Task: estimate the DFT-PBEsol result for tetragonal HfVAu<sub>4</sub>(101) (P4/mmm) (9.6 Å film).
Answer: net magnetic moment μ 0.36 μB/atom